{"compound": "C(CH3)(O)CHCHCHCH ring adsorbed on Rh(100)", "method": "rev-vdW-DF2", "shortest bond from adsorbate O to surface Rh [Å]": 2.08, "shortest bond from adsorbate C to surface Rh [Å]": 2.12, "longest C-C bond length within the adsorbate [Å]": 1.53, "C-O bond length within the adsorbate [Å]": 1.45}